{"compound": "amorphous SiO2 with 4.1 OH per nm²", "system": "(1,3-cyclohexadiene)(methylcyclopentadienyl)iridium adsorbed on a full inhibitor layer of (dimethylamino)trimethylsilane (bound by SiMe3(NMe2) + H* → SiC3H9* + C2H7N; 2.8 per nm²), 1.45 nm² cell", "method": "transition-state theory on optB88-vdW//r2SCAN+rVV10", "remark": "not checked against measurements; one patch of a glass that a learned potential made; the slab has a lower form; with estimated vibrations", "log10 of the rate coefficient for molecular desorption in s⁻¹ at 150 °C": 9.6, "log10 of the rate coefficient for molecular desorption in s⁻¹ at 250 °C": 11.3, "log10 of the rate coefficient for molecular desorption in s⁻¹ at 350 °C": 12.4}
{"compound": "wurtzite CoO(0001) with 5.7 bridging OH per nm² (a model of cobalt's native oxide), carrying the product of Ru(EtCp)2 → C14H17Ru* + H* (by C-H scission, and then H2O leaves to the gas, taking the surface's OH with it)", "system": "reaction Ru(EtCp)(C7H8)* + H2 → RuH(C7H8)* + EtCpH, supercell area of 1.40 nm²", "method": "rev-vdW-DF2//r2SCAN+rVV10", "remark": "not checked against measurements; the precursor's own reaction is doubtful; this method nearly closes the oxide's gap", "final-state energy with products adsorbed, relative to reactants at infinite separation [eV]": 1.01, "ΔE, separated reactants → separated products, annealed surface [eV]": 1.02}
{"compound": "bare W(110)", "system": "reaction MoO2Cl2 → MoOCl2* + O* at a full inhibitor layer of ethanol (bound by EtOH → C2H5O* + ½ H2; 6.7 per nm²), less one molecule per cell,, 1.48 nm² cell", "method": "rev-vdW-DF2//r2SCAN+rVV10", "remark": "not checked against measurements; other bonds change too; the reference layer relaxed to a lower form", "final-state energy with products adsorbed, relative to reactants at infinite separation [eV]": -3.45}
{"compound": "Mo native oxide, modeled as a-MoO3 with 4.1 OH/nm²", "system": "reaction O-[C3H9Si]* + MoCl5 → O-MoCl4* + [C3H9Si]Cl at a full inhibitor layer of (dimethylamino)trimethylsilane (bound by SiMe3(NMe2) + H* → SiC3H9* + C2H7N; 2.7 per nm²), less one molecule per cell,, supercell area of 1.46 nm²", "method": "rev-vdW-DF2//r2SCAN+rVV10", "remark": "not checked against measurements; may be too low, as electrons probably enter the slab's coarsely sampled conduction band; one patch of a glass that a learned potential made", "saddle-point energy relative to the isolated reactants [eV]": 1.71, "activation energy E_a referenced to the adsorbed state [eV]": 2.74}
{"compound": "clean Mo(110) surface", "system": "reaction C7H15F3NSi* → CH2* + C6H13F3NSi* at a full inhibitor layer of (dimethylamino)dimethyl(3,3,3-trifluoropropyl)silane (bound by SiMe2(C2H4CF3)(NMe2) → SiC7H15NF3* + ½ H2; 2.0 per nm²), supercell area of 1.54 nm²", "method": "RPBE//r2SCAN+rVV10", "remark": "r2SCAN+rVV10 missed its lab check on layers' densities and losses; the reference surface relaxed to a lower form", "activation energy barrier [eV]": 0.56}
{"compound": "clean TiN (100) facet", "system": "Mo(CO)6 adsorbed on a full inhibitor layer of butanethiol (bound by BuSH → C4H9S* + ½ H2; 5.6 per nm²), less one molecule per cell,, supercell area of 1.78 nm²", "method": "r2SCAN+rVV10", "remark": "not checked against measurements; the reference layer relaxed to a lower form", "molecular adsorption energy, E(surface + molecule) − E(surface) − E(molecule) [eV]": -0.41}
{"compound": "clean Cu(111) surface", "system": "reaction HfCl4 → HfCl3* + Cl* at a full inhibitor layer of 1,2-ethanedithiol (bound by ethanedithiol → C2H5S2* + ½ H2; 6.1 per nm²), less one molecule per cell,, surface cell area 1.48 nm², p = 10 Pa", "method": "transition-state theory on r2SCAN+rVV10", "remark": "not checked against measurements; a surface atom is drawn up, over an unknown barrier; an unconfirmed saddle; the product can fall back, so it assumes a further step that takes 1 s; the reference layer relaxed to a lower form; with estimated vibrations", "log10 of the net rate per site in s⁻¹ at 150 °C, ignoring competing reactions": -23.0, "log10 of the net rate per site in s⁻¹ at 250 °C, ignoring competing reactions": -19.7, "log10 of the net rate per site in s⁻¹ at 350 °C, ignoring competing reactions": -18.5}
{"compound": "Si(100)-(2×1), with one H on each dimer atom, carrying the product of Si-H* + MoCp2H2 → Si-MoH2(C5H5)* + CpH", "system": "reaction MoH2(C5H5)* + H2 → MoH3* + CpH, surface cell area 1.18 nm², p = 10 Pa", "method": "transition-state theory on rev-vdW-DF2//r2SCAN+rVV10", "remark": "not checked against measurements; a barrierless path may exist; a higher saddle may lie on the way; the precursor's own reaction is doubtful; the saddle covers only part of the step", "E_a(from adsorbed state, 250 °C) in the Arrhenius rate law [eV]": 1.40, "common logarithm of the forward reaction rate coefficient (per second, from the adsorbed state) at 250 °C": -5.1, "log10 of the reverse rate constant in s⁻¹ at 250 °C": 2.4, "log10 of the forward rate per site in s⁻¹ at 250 °C, ignoring the reverse reaction": -11.4}